Simulation summary

Task: estimate the r2SCAN+rVV10 result for the ligand transfer F* + HCOOH → HCOO* + HF, which hands HCOO to a top Al atom (originally bonded to 2 O and 2 F) on a-Al2O3 with an areal fluorine density of 7.2×10¹⁴ cm⁻² (periodic surface cell, 1.11 nm² in area) (remark: one patch of a glass that a learned potential made; the ligand ends on another atom; the surface is metastable, as it has a lower form).
Answer: ΔE_ZPE for the reaction, from isolated reactants to isolated products -0.06 eV

Q: What does r2SCAN on r2SCAN+rVV10 geometries give for intact adsorbed MeOH on OH-terminated amorphous Ta2O5 (4.7 OH nm⁻²) (areal coverage of 0.79 per square nanometer) (remark: one small patch, and a learned potential made the glass; the surface is metastable, as it has a lower form)?
A: The adsorbate-induced VL shift vs. the surface before adsorption is -0.14 eV.

Task: estimate the RPBE//rev-vdW-DF2 result for CH3CCH adsorbed on the Ir (100) facet (remark: the same calculation in rev-vdW-DF2 missed its lab check).
Answer: energy of adsorption (negative = exothermic) -2.73 eV and E_f (vs. CH4(g), H2(g)) 2.23 eV

Q: What does r2SCAN+rVV10 give for the band of the O-H stretch of weakly hydrogen-bonded OH bonded to two La (one mode per cell) at the reacting site before the step O-H* + HfCl4 → O-HfCl3* + HCl on hydroxylated hexagonal La2O3(0001), with 10.0 OH per nm² (1.2 nm² cell) (remark: such values missed their lab check in r2SCAN+rVV10; one of several forms of this termination; rough for a hydrogen-bonded group)?
A: The anharmonic wavenumber estimated from a Morse potential is 3608 cm⁻¹.

Task: estimate the r2SCAN+rVV10 result for a rutile TiO2 supercell (8 formula units) containing 1 oxygen vacancy and 2 Ga substituting for Ti ((101) film strained to lattice-match SnO2, minimum-energy configuration among those sampled, P1 space group) (remark: not checked against measurements; for one orientation of the dopants; the film keeps a shear from its dopants' order).
Answer: film in-plane strain set through the basal cell parameter (positive in tension) 3.64 % and strain applied to the film plane via the c lattice parameter (tension positive) 7.64 %

Q: What does DFT-PBEsol give for the band of the Si-N stretch of NH2 bonded to Si (mixed with the motion of the slab's own bonds; 6 modes per cell) at the reacting site before the step N-MoF5* + N2H4 → N-MoF4(NHNH2)* + HF (earlier: MoF6 binds at N-H and loses F as HF; one surface proton had also moved) on β-Si3N4(0001) with 6.0 NH2 and 6.0 NH per nm² (1.5 nm² cell)?
A: The average bond length for the stretching mode is 1.720 Å.

Task: estimate the r2SCAN molecular dynamics result for one impact of a neutral 25 eV C atom on bare Si(100), with buckled dimers (p(2×2)) (incident along the normal, aimed at a point 0.1 Å from the highest Si atom, on a line that passes 0.10 Å from Si at the top and 1.82 Å from Si 1.4 Å below the top, slab at 0 K, depths below the host's highest atom, negative above it) (remark: one trajectory, not a mean).
Answer: potential energy change at 22.1 fs 0.86 eV, potential energy change at 29.5 fs 1.71 eV, potential energy change at 70.1 fs 10.55 eV and potential energy change at 488.4 fs 9.54 eV

Q: What does r2SCAN ΔSCF on r2SCAN+rVV10 geometries give for a surface Rh atom (bonded to 9 Rh, and to Cl of the adsorbate; level with the adsorbate-free surface's top heavy atom; one of 6 alike) beside reacted WOCl4 (split into Cl2OW (on Rh) and 2 × Cl (on Rh)) on bare Rh(111) (coverage 1.01 per nm²) (remark: its lab check passed, but had no case like this; other products may be lower)?
A: The Rh 3d5/2 binding energy (referenced to the Fermi level, calibrated to one measured line) is 306.91 eV, the Rh 3d5/2 chemical shift referenced to the substrate's own Rh 3d5/2 line is -0.31 eV, the ΔBE_initial(Rh 3d5/2) vs. substrate peak is -0.38 eV and the Rh 3d5/2 core-level shift from the substrate line (final-state part only) is 0.07 eV.